Simulation summary

Q: What does PBEsol give for a (110)-oriented surface of Zn2CdS3 (space group Cmc21, No. 36) (11.7 Å slab)?
A: The computed smallest direct gap is 2.110 eV.